According to DFT-PBEsol, Pb3CdS4 (space group R-3m, No. 166) (remark: without LO-TO splitting) has a highest phonon wavenumber at q = 0 (without LO–TO splitting) of 242 cm⁻¹.
At the CHGNet 0.3.0 (machine-learned potential) level, Ti2FeF9 (space group P-3m1, No. 164) (remark: without LO-TO splitting) shows a highest phonon wavenumber at q = 0 (without LO–TO splitting) of 628 cm⁻¹.
According to SevenNet-0 (machine-learned potential), BeCu3Te4 (space group P-43m, No. 215) (remark: without LO-TO splitting) has a highest phonon wavenumber at q = 0 (without LO–TO splitting) of 349 cm⁻¹.
According to MEAM (force field), Co7Pd (space group P-6m2, No. 187) (remark: without LO-TO splitting) has a highest phonon wavenumber at q = 0 (without LO–TO splitting) of 339 cm⁻¹.
At the PET-OMat-S (machine-learned potential) level, FeMn3Ni3 (space group R3m) (remark: without LO-TO splitting) shows a highest phonon wavenumber at q = 0 (without LO–TO splitting) of 292 cm⁻¹.
According to MEAM (force field), MnCoNi4 (space group Pmmm) (remark: without LO-TO splitting) has a highest phonon wavenumber at q = 0 (without LO–TO splitting) of 309 cm⁻¹.
At the PET-MAD-S 1.6 (machine-learned potential) level, K2Te5 (space group C2/m, No. 12) (remark: without LO-TO splitting) shows a highest phonon wavenumber at q = 0 (without LO–TO splitting) of 156 cm⁻¹.
According to MACE-MPA-0 (machine-learned potential), FeNiSe2 (space group Pnnm, No. 58) (remark: without LO-TO splitting) has a highest phonon wavenumber at q = 0 (without LO–TO splitting) of 181 cm⁻¹.
At the PET-OMat-S (machine-learned potential) level, VMo8 (space group I4/mmm) (remark: without LO-TO splitting) shows a highest phonon wavenumber at q = 0 (without LO–TO splitting) of 272 cm⁻¹.
At the SevenNet-l3i5 (machine-learned potential) level, BaLaFe4O7 (space group I-4) (remark: without LO-TO splitting) shows a highest phonon wavenumber at q = 0 (without LO–TO splitting) of 509 cm⁻¹.
At the MACE-MPA-0 (machine-learned potential) level, LiAgWO4 (space group I-4) (remark: without LO-TO splitting) shows a highest phonon wavenumber at q = 0 (without LO–TO splitting) of 842 cm⁻¹.
At the MACE-MPA-0 (machine-learned potential) level, Rh3Li2 (space group R-3m, No. 166) (remark: without LO-TO splitting) shows a highest phonon wavenumber at q = 0 (without LO–TO splitting) of 381 cm⁻¹.
According to rigid-ion Morse (force field), BaAl2ZrO6 (space group R32, No. 155) (remark: without LO-TO splitting) has a highest phonon wavenumber at q = 0 (without LO–TO splitting) of 866 cm⁻¹.
At the PET-OMat-S+D3(BJ) (machine-learned potential) level, In2GaTeSe2 (space group Cm, No. 8) (remark: without LO-TO splitting) shows a highest phonon wavenumber at q = 0 (without LO–TO splitting) of 248 cm⁻¹.
At the DFT-PBEsol level, TaO2 (space group I4_1/a, No. 88) (remark: without LO-TO splitting) shows a highest phonon wavenumber at q = 0 (without LO–TO splitting) of 769 cm⁻¹.
According to PET-OMat-S (machine-learned potential), MnMo3Ga4 (space group P4/mmm, No. 123) (remark: not the ground state; without LO-TO splitting) has a highest phonon wavenumber at q = 0 (without LO–TO splitting) of 225 cm⁻¹.
At the PET-OMat-S (machine-learned potential) level, Co4ZnGa3 (space group R-3m, No. 166) (remark: without LO-TO splitting) shows a highest phonon wavenumber at q = 0 (without LO–TO splitting) of 245 cm⁻¹.
At the DFT-r2SCAN level, CeNi2In (space group Fm-3m) (remark: without LO-TO splitting) shows a highest phonon wavenumber at q = 0 (without LO–TO splitting) of 156 cm⁻¹.
According to MACE-MPA-0 (machine-learned potential), WPd6Au2 (space group C2/m, No. 12) (remark: without LO-TO splitting) has a highest phonon wavenumber at q = 0 (without LO–TO splitting) of 180 cm⁻¹.
According to DFT-r2SCAN, HfZrIr2Co2Pb2 (space group P-4m2, No. 115) (remark: doubtful: it relaxed to a cell whose proportions differ from the given one's by over 8%; without LO-TO splitting) has a highest phonon wavenumber at q = 0 (without LO–TO splitting) of 195 cm⁻¹.
According to SevenNet-0+D3(BJ) (machine-learned potential), Ba3Sc4O9 (space group R-3, No. 148) (remark: doubtful; without LO-TO splitting) has a highest phonon wavenumber at q = 0 (without LO–TO splitting) of 710 cm⁻¹.
At the DFT-HSE06 level, Sc6C (space group P-31m, No. 162) (remark: without LO-TO splitting) shows a highest phonon wavenumber at q = 0 (without LO–TO splitting) of 437 cm⁻¹.
According to PET-OMat-S (machine-learned potential), Sn3Ge2Pb7 (space group P3m1, No. 156) (remark: without LO-TO splitting) has a highest phonon wavenumber at q = 0 (without LO–TO splitting) of 183 cm⁻¹.
According to DFT-PBEsol, Rh5Pt (space group Cmmm) (remark: without LO-TO splitting) has a highest phonon wavenumber at q = 0 (without LO–TO splitting) of 236 cm⁻¹.
According to GAM, YHg2Al2 (space group I4/mmm, No. 139) (remark: without LO-TO splitting) has a highest phonon wavenumber at q = 0 (without LO–TO splitting) of 295 cm⁻¹.
According to DFT-PBEsol, NbAu (space group P4/mmm) (remark: without LO-TO splitting) has a highest phonon wavenumber at q = 0 (without LO–TO splitting) of 188 cm⁻¹.
At the DFT-r2SCAN level, ordered Mg0.5Zn0.5Se (space group P-6m2, No. 187) (+3% uniaxial strain along [0001]) (remark: without LO-TO splitting) shows a highest phonon wavenumber at q = 0 (without LO–TO splitting) of 340 cm⁻¹.
According to MACE-MPA-0 (machine-learned potential), Ag2CuSiTe4 (space group I-42m) (remark: without LO-TO splitting) has a highest phonon wavenumber at q = 0 (without LO–TO splitting) of 302 cm⁻¹.
According to PET-MAD-S 1.6 (machine-learned potential), TaAsSe (space group Immm, No. 71) (remark: without LO-TO splitting) has a highest phonon wavenumber at q = 0 (without LO–TO splitting) of 282 cm⁻¹.
At the PET-MAD-S 1.6 (machine-learned potential) level, Sr2PtZn (space group R3m) (remark: without LO-TO splitting) shows a highest phonon wavenumber at q = 0 (without LO–TO splitting) of 180 cm⁻¹.
According to MACE-MPA-0 (machine-learned potential), CsCl-type CuZr (+3% uniaxial strain along [111]) (remark: without LO-TO splitting) has a highest phonon wavenumber at q = 0 (without LO–TO splitting) of 136 cm⁻¹.
According to MACE-MPA-0 (machine-learned potential), Mg2ZrSiO6 (space group R3) (remark: without LO-TO splitting) has a highest phonon wavenumber at q = 0 (without LO–TO splitting) of 751 cm⁻¹.